{"formula": "MgLaPt", "sg": "P4/nmm", "case": "(100) surface, 4.2 Å film", "xc": "DFT-HSE06", "density of states within about 0.2 eV of the Fermi level [states/eV per atom]": 0.510}
{"formula": "tetragonal Ni3GeSe4", "sg": "I-42m", "case": "(100)-oriented surface, thickness t = 8.1 Å", "xc": "DFT-r2SCAN", "work function [eV]": 4.8}
{"formula": "geikielite (TiMgO3)", "sg": "R-3", "case": "Br on the O site, on 1 of 24 sublattice sites", "xc": "DFT-r2SCAN", "remark": "doubtful: the cell isn't fully relaxed", "net spin moment of the cell [μB]": 1, "largest spin moment on one atom [μB]": 0.347}
{"formula": "Rh5PtAl6", "sg": "Cmmm", "case": "neutral Al vacancy (next to 6 Al, 2 Pt and 6 Rh), 36-atom cell, from the pure elements", "xc": "DFT-PBEsol", "formation energy [eV]": 2.3}
{"formula": "orthorhombic ordered Cs0.25Rb0.75F2", "sg": "Immm", "xc": "DFT-r2SCAN", "volume [Å³ per atom]": 19}
{"formula": "monoclinic NdP5", "sg": "P2_1/m", "xc": "DFT-r2SCAN", "spin polarisation near the Fermi level [%]": 61.46, "largest spin moment on one atom [μB]": 2.763}
{"formula": "tetragonal ZrKCs2OF5", "sg": "I4mm", "case": "neutral H at an interstitial site, pure-element reservoirs, 30-atom supercell", "xc": "DFT-HSE06", "remark": "doubtful: it includes the strain energy of another functional's geometry", "formation energy [eV]": 1.9}
{"formula": "monoclinic CdPbOCl2", "sg": "P2_1/c", "case": "(001)-oriented surface, thickness t = 8.9 Å", "xc": "DFT-PBEsol", "calculated band gap [eV]": 2.3}